Calculated properties

PBE+D2 predicts that tetragonal Cd1 S2 Sn1 in P4mm (remark: doubtful: it includes the strain energy of another functional's geometry) has an energy of formation of -0.33 eV per atom.
DFT-PBEsol predicts that orthorhombic ordered Ta0.5Nb0.5P in Imm2 (uniaxial strain ∥ [100]: +0.5%) (remark: doubtful: the k-mesh, or the interpolation on it, may be too coarse) has a lowest optical phonon at the zone centre (negative if imaginary) of 160.9 cm⁻¹.
DFT-PBEsol predicts that trigonal Si2 Sn1 in P3m1 has a density of states within about 0.4 eV of the Fermi level of 0.099 states/eV per atom.
rVV10 gives tetragonal Cu1 O2 Sn1 in P4mm a volume of 16.1 Å³ per atom.
DFT-PBEsol gives monoclinic Ga3 N6 Sc2 Y1 in C2/m a density of 5.804 g/cm³, a mean distance to the nearest neighbour of 2.084 Å, a lattice constant a of 10.06 Å, a lattice constant b of 4.489 Å, a lattice constant c of 6.334 Å and a β of the conventional cell of 109.1 °.
DFT (LDA) gives trigonal Lu1 O3 Sc1 in P3m1 (remark: without LO-TO splitting) a top optical phonon of 566 cm⁻¹.
DFT-PBEsol gives VS2 in P-3m1 (on the lattice of HfS2) a density of states within about 0.2 eV of the Fermi level of 0.904 states/eV per atom, a mean Fermi velocity of 1.412 10⁵ m/s, a spin polarisation near the Fermi level of 89.48 % and a largest spin moment on one atom of 1.146 μB.
MACE-MPA-0 (machine-learned potential) gives orthorhombic Al3 N7 Sc4 in Immm an energy of formation of -1.58 eV per atom.